Computed values

scheelite-type ZrGeO4, under +2.25% shear between [100] and [001] by DFT-HSE06 (remark: doubtful) → mh* (harmonic average over directions) 1.378 m₀
C2H18HgN2O12S2 (P-1), at p = 1 GPa by DFT (LDA) → mh* (harmonic average over directions) 3.617 m₀
CaPb2Te3 (Immm), on the lattice of CaSn2Te3 by WC → mh* (harmonic average over directions) 0.149 m₀
SnSe (P21/m) by r2SCAN+rVV10 → mh* (harmonic average over directions) 0.130 m₀ [observed: SnSe (orthorhombic, Pnma): hole mass = 0.15 m_e (density-of-states)]
Mg2YAsO6 (R3) by TASK (remark: doubtful) → mh* (harmonic average over directions) 4.629 m₀
Sn3S4Se2, 2D sheet, biaxial strain ε∥ = +3% by GLLB-SC → mh* (harmonic average over directions) 0.491 m₀
CClN (Imm2) by r2SCAN+D3(BJ) (remark: doubtful) → mh* (harmonic average over directions) 1.560 m₀
BaRa2In3Si3H3 (R3) by DFT-PBEsol → mh* (harmonic average over directions) 0.132 m₀, shear modulus (VRH average) 32.91 GPa, VRH Young's modulus 79.35 GPa, single-crystal elastic constant C11 112.6 GPa, single-crystal elastic constant C12 30.69 GPa
MgAg2SiTeSe3 (Cm) by DFT-PBEsol (remark: doubtful) → mh* (harmonic average over directions) 0.255 m₀
PdS2Br6 (P-1), at p = 4 GPa by TASK (remark: doubtful) → mh* (harmonic average over directions) 0.635 m₀
ordered Ge0.75Si0.25C (P-6m2), +2% uniaxial strain parallel to [11-20] by HLE16 → mh* (harmonic average over directions) 0.956 m₀
ordered Cd0.2Zn0.8S0.4Se0.6 (Imm2), -3% equibiaxial strain in (100), other strain components zero by DFT-PBEsol → mh* (harmonic average over directions) 0.273 m₀, mean biaxial stress (tension positive) -5.327 GPa
NaBaAgGeS4 (I-4) by DFT-PBEsol → mh* (harmonic average over directions) 1.344 m₀, shear modulus (VRH average) 15.83 GPa, VRH Young's modulus 42.33 GPa, single-crystal elastic constant C11 79.31 GPa, single-crystal elastic constant C12 38.57 GPa
MgScAlHfO6 (R3) by BLYP → mh* (harmonic average over directions) 1.506 m₀
87R-SiC, +1.6% (0001) biaxial strain by DFT-HSE06 (remark: doubtful: the result may have an error that comes from the set-up or the analysis) → mh* (harmonic average over directions) 0.560 m₀ [observed: unstrained SiC (phase not stated): hole mass = 1 m_e]
C18H14O2S2 (P-1) by DFT (LDA) → mh* (harmonic average over directions) 1.732 m₀
C10H6S2 (P-1) by rVV10 → mh* (harmonic average over directions) 2.612 m₀
scheelite LuNbO4 (I41/a) by DFT-PBEsol → mh* (harmonic average over directions) 1.941 m₀
ordered Al0.8Ga0.2P (I-4) by PBEsol+D3 → mh* (harmonic average over directions) 0.313 m₀
Y3Ta2N5O2 (I4/mmm), at 5 GPa by DFT-PBEsol (remark: doubtful: the gap is so narrow that the bands may be inverted) → mh* (harmonic average over directions) 0.147 m₀
Y2Si2O7 (P21/m), +2% (001) biaxial strain by DFT-PBEsol (remark: doubtful) → mh* (harmonic average over directions) 4.033 m₀
H6SeSBr2 (R3m) by rev-vdW-DF2 (remark: doubtful) → mh* (harmonic average over directions) 0.776 m₀
ordered Ga0.375Al0.625P0.125As0.875 (Pm) by DFT-r2SCAN → mh* (harmonic average over directions) 0.227 m₀, median optical transition energy 4.724 eV
Pb2MgSe3 (Immm), +3% (001) biaxial strain by GLLB-SC → mh* (harmonic average over directions) 0.255 m₀